Computed values

[GAM] Zr5BN4 (space group I4/m, #87), hafnium on the zirconium site (Hf_{Zr}) (next to 1 B and 5 N), 1 in 15: substitutional energy = -0.04 eV
[r²SCAN+SOC] Sc-Pt-Pd-Ag compound Sc4Pt2PdAg (space group R-3m, #166), zirconium on the scandium site (Zr_{Sc}) (8-fold site), 1 in 16 (remark: doubtful: it includes the strain energy of another functional's geometry): substitutional energy = 0.67 eV
[rev-vdW-DF2] CdI2-type SiS2 (space group P-3m1), Mn substituting for Si, 1 in 9: substitutional energy = -0.11 eV
[rVV10] Ga2Al2As3Sb (space group P3m1), Be substituting for Al (site 2 of 2), 1 in 8 (remark: doubtful: it includes the strain energy of another functional's geometry): substitutional energy = 0.79 eV
[rev-vdW-DF2] Ba3Au3Ag2 (space group P21/m), In substituting for Ag, 1 in 8 (remark: doubtful: it includes the strain energy of another functional's geometry): substitutional energy = -0.05 eV
[r²SCAN+D3(BJ)] ordered Cd0.5Zn0.5SiAs2 (space group I-4, #82), gold on the zinc site (Au_{Zn}), 1 in 8: substitutional energy = 1.40 eV
[N12] Ti2AlN MAX phase, niobium on the titanium site (Nb_{Ti}), 1 in 16: substitutional energy = 0.72 eV
[DFT-PBEsol] YFeC (yttrium iron carbide) (space group P42/mmc, #131), strontium on the yttrium site (Sr_{Y}), 1 in 8: substitutional energy = 2.27 eV
[rev-vdW-DF2] TiS3 (titanium sulfide) (space group P21/m, #11), scandium on the titanium site (Sc_{Ti}), 1 in 8: substitutional energy = -0.11 eV
[DFT-HSE06] La-Ni-Ga compound La2NiGa8 (space group Cmmm, #65), silicon on the gallium site (Si_{Ga}) (site 2 of 3), 1 in 24 (remark: doubtful: it includes the strain energy of another functional's geometry): substitutional energy = 0.49 eV
[rVV10] CuSiO3 (space group Pmma, #51), arsenic on the oxygen site (As_{O}) (2-fold site), 1 in 24 (remark: not the ground state): substitutional energy = 5.64 eV
[DFT-r2SCAN] Mg2Cd3Se2Te3 (space group Cm), Br substituting for Te (site 2 of 3), 1 in 9: substitutional energy = 0.64 eV
[PET-MAD-S 1.6+D3(BJ) (machine-learned potential)] GaS (gallium sulfide) (space group R-3m, #166), palladium on the sulfur site (Pd_{S}), 1 in 14: substitutional energy = 2.37 eV
[DFT-HSE06] Ba2PdCuN (barium palladium copper nitride) (space group P4/mmm, #123), arsenic on the nitrogen site (As_{N}), 1 in 6: substitutional energy = -0.43 eV
[MS-B86bl] Ca-Ru-Ga compound CaRu2Ga3 (space group Cmcm, #63), gold on the ruthenium site (Au_{Ru}), 1 in 8 (remark: doubtful: it includes the strain energy of another functional's geometry): substitutional energy = -0.42 eV
[DFT-PBEsol] Pb7SnS6Se2 (space group P-1, #2), copper on the lead site (Cu_{Pb}) (next to 5 S and 1 Se), 1 in 14: substitutional energy = 1.39 eV
[r²SCAN+D3(BJ)] delafossite ScCuO2 (space group R-3m, #166), lutetium on the scandium site (Lu_{Sc}), 1 in 7: substitutional energy = 0.23 eV
[DFT-PBEsol] HfMn8Al3 (space group P3m1), Sn substituting for Al (next to 3 Al, 1 Hf and 12 Mn), 1 in 9: substitutional energy = 1.01 eV
[DFT (LDA)] SnGe2Se2Te (space group P3m1, #156), bismuth on the germanium site (Bi_{Ge}) (site 2 of 4), 1 in 12 (remark: doubtful: it includes the strain energy of another functional's geometry): substitutional energy = 0.42 eV
[rev-vdW-DF2] rhombohedral Sb (space group R-3m, #166), substitutional zirconium atom (Zr_{Sb}), 1 in 54 (remark: doubtful: it includes the strain energy of another functional's geometry): substitutional energy = 0.55 eV
[DFT-PBEsol] Ca-Au-Ga compound CaAuGa6 (space group P4/mmm, #123), cadmium on the gold site (Cd_{Au}), 1 in 4: substitutional energy = 1.32 eV
[PET-OMat-S (machine-learned potential)] Ca2AlGeAs (space group P-1, #2), silicon on the arsenic site (Si_{As}), 1 in 6: substitutional energy = 2.14 eV
[PET-OMat-S (machine-learned potential)] Sc-Ga compound Sc5Ga3 (space group C2/m, #12), yttrium on the scandium site (Y_{Sc}) (site 3 of 4), 1 in 20: substitutional energy = 0.04 eV
[r²SCAN+D3(BJ)-ATM] Al3PAs2 (space group P63mc, #186), selenium on the arsenic site (Se_{As}) (site 1 of 2), 1 in 16 (remark: doubtful): substitutional energy = 0.70 eV
[PET-OMat-S (machine-learned potential)] NbAu2 (space group P6/mmm), Sn substituting for Au, 1 in 18: substitutional energy = 0.39 eV
[DFT-HSE06] YSi2 (yttrium silicide) (space group P6/mmm, #191), antimony on the silicon site (Sb_{Si}), 1 in 24 (remark: doubtful: it includes the strain energy of another functional's geometry): substitutional energy = 1.14 eV
[WC] Ba2Nb5O9 (barium niobium oxide) (space group P4/mmm, #123), scandium on the barium site (Sc_{Ba}), 1 in 4 (remark: doubtful: it includes the strain energy of another functional's geometry): substitutional energy = 2.68 eV
[DFT-r2SCAN] Ti-Rh-Cu compound TiRhCu4 (space group F-43m, #216), niobium on the titanium site (Nb_{Ti}), 1 in 4: substitutional energy = 0.23 eV
[TM] Pd-Zn compound PdZn8 (space group I4/mmm, #139), silver on the zinc site (Ag_{Zn}) (next to 2 Pd and 10 Zn), 1 in 24 (remark: doubtful: it includes the strain energy of another functional's geometry): substitutional energy = -0.09 eV
[WC] GaAl2P3 (space group P3m1), Ge substituting for Ga (site 2 of 2), 1 in 8 (remark: doubtful: it includes the strain energy of another functional's geometry): substitutional energy = 1.36 eV
[DFT-PBEsol] SrN (space group C2/m), O substituting for N (6-fold site), 1 in 16: substitutional energy = -4.41 eV
[DFT-r2SCAN] Ag-Al compound Ag5Al3 (space group R3m, #160), indium on the silver site (In_{Ag}) (site 4 of 5), 1 in 20: substitutional energy = 0.11 eV